First-principles data

Within r2SCAN+rVV10, C28H20N4O10 [P-1] is found to have a ⟨q_Bader⟩(C) of 0.29 e, a ⟨q_Bader⟩(H) of 0.16 e, a ⟨q_Bader⟩(O) of -0.92 e and a ⟨q_Bader⟩(N) of -0.52 e.
Sc2SbS [Pnma, #62] was studied in r²SCAN, where its free-carrier plasma energy without interband screening equals 2.25 eV, its minimum Drude plasma frequency over polarization directions equals 1.48 eV, its lowest plasmon energy equals 17.65 eV, its α_s (opaque sample) equals 60 %, its luminous transmittance T_lum for a 10 nm thin film equals 42 % and its energy width ΔE of the hyperbolic window equals 0.00 eV.